Computed values

compound, space group, system, theory, remark, result
Si, Fd-3m, "in biaxial tension in (111), equal strains in the plane, free along its normal", r2SCAN meta-GGA, -, strain energy at 0.8% biaxial strain 1.9 meV/atom; strain energy at 2% biaxial strain 11.3 meV/atom; strain energy at 4% biaxial strain 43.3 meV/atom; strain energy at 6% biaxial strain 93.2 meV/atom; strain energy at 8% biaxial strain 158.4 meV/atom; strain energy at 10% biaxial strain 236.0 meV/atom
elemental tantalum, Im-3m, fully relaxed (110)[001] shear deformation, r2SCAN meta-GGA, past the first instability in r2SCAN, deformation energy (38.5% strain in shear) 473.6 meV/atom